Task: estimate the MACE-MPA-0+D3(BJ) (machine-learned potential) result for SnWMoS6 (Cm) (remark: without LO-TO splitting).
Answer: top zone-centre optical mode 408 cm-1

Task: estimate the r2SCAN meta-GGA result for Cd2Mg3S2Te3 (R3m).
Answer: lowest q = 0 optical phonon frequency ν_opt (minus sign if imaginary) 24.13 cm-1

Task: estimate the MS0 result for BaNi2Pb2O7 (I4/mmm) (on the lattice of BaNi2Sn2O7).
Answer: DOS within ~0.4 eV of E_F 0.069 states/eV per atom, spin polarization near E_F 74.79 % and highest spin moment of any atom 1.704 μB

Task: estimate the GGA-PBEsol result for MoRu2Ag (P4/mmm).
Answer: calculated energy band gap 0.00 eV

Q: What does r2SCAN meta-GGA give for Zr2Co (I4/mcm)?
A: The D_calc is 7.267 g/cc, the ⟨d_NN⟩ is 2.708 Å, the unit-cell parameter a is 6.296 Å, the lattice parameter c is 5.566 Å and the avg. distance from Zr to its 15 NNs is 3.165 Å.
Experimentally, it has a = 6.366, c = 5.477 Å (tetragonal, X-ray diffraction).

Task: estimate the GGA-PBEsol result for NaAgTe (Cmme).
Answer: CBM effective mass 0.39 m_e

Q: What does HSE06 hybrid DFT give for CaY2Au3 (P4/mmm)?
A: The DOS within ~0.2 eV of E_F is 0.522 states/eV per atom.

Task: estimate the r2SCAN meta-GGA result for Ga2NP (P3m1).
Answer: atomic volume 15.6 Å³ per atom

Q: What does r2SCAN meta-GGA give for K5AuBi2 (R-3m) (remark: doubtful)?
A: The hole effective mass (harmonic mean over directions) is 0.773 m_e.

Q: What does GGA-PBEsol give for ZrNi2In3 (P6/mmm)?
A: The DOS within ~0.2 eV of E_F is 0.514 states/eV per atom, the polycrystalline shear modulus in the Voigt-Reuss-Hill approximation is 53.73 GPa, the E_Hill is 140.0 GPa, the C11 is 167.8 GPa, the C12 is 87.47 GPa and the C13 is 86.45 GPa.

Q: What does HISS give for β-arsenic tritelluride (-1.6% biaxial strain in the (0001) plane)?
A: The calculated energy band gap is 0.65 eV.
Experiment gives unstrained As2Te3 (amorphous) an optical gap of 0.83 eV (300 K, liquid quenched).

Task: estimate the r2SCAN meta-GGA result for lutetium arsenate (I4_1/a).
Answer: ΔE_f -2.58 eV/atom

Task: estimate the r2SCAN meta-GGA result for LaLuO3 (P-6m2) (remark: without LO-TO splitting).
Answer: top zone-centre optical mode 633 cm-1

Q: What does r²SCAN+SOC give for SnSi5P8 (Pm) (remark: doubtful: the cells may differ in a second way, such as a distortion that only some of them made, so their differences needn't come from the stated change)?
A: The atomic volume is 22.7 Å³ per atom.

Task: estimate the DFT-LDA result for RbYIn2F6 (R3) (remark: doubtful: it relaxed to a cell whose proportions differ from the given one's by over 8%).
Answer: atomic volume 18.4 Å³ per atom

Task: estimate the r2SCAN meta-GGA result for potassium hexafluoroarsenate (R-3) (on the lattice of KPF6).
Answer: ⟨d_NN⟩ 1.868 Å and ⟨d_NN⟩ (As site, 6-fold coordination) 1.738 Å